Calculated properties

When the reaction Ta-O + CH3OH → Ta-OCH3 + H-O of one molecule with one Ta-O bond in amorphous Ta2O5 (at one 1.84 Å bond picked as typical, with the attacked Ta bonded to 6 O, and the leaving O to 2 Ta at an angle of 145° to the bond, with the molecule beside it, before it reacts) is calculated with r²SCAN+rVV10 (remark: a learned potential made the glass; other bonds change too), the net charge on the attacked Ta by Bader partitioning is 2.95 e, the Bader charge of the leaving oxygen is -1.14 e, the q_Bader(O of the molecule) is -1.22 e and the Bader charge q(H) of the transferred atom is 0.68 e.
When the reaction Ta-N + CH3OH → Ta-OCH3 + H-N of one molecule with one Ta-N bond in non-crystalline Ta3N5 (at the saddle point for one 1.98 Å bond chosen for a low-lying saddle, Ta under attack bound to 5 N, departing N bound to 3 Ta at 95° and 159° from the bond) is calculated with r²SCAN+rVV10 (remark: a learned potential made the glass; other bonds change too; the attacked bond doesn't fully break), the net charge on the attacked Ta by Bader partitioning is 2.53 e, the Bader charge of the leaving nitrogen is -1.60 e, the q_Bader(O of the molecule) is -1.21 e and the Bader charge q(H) of the transferred atom is 0.55 e.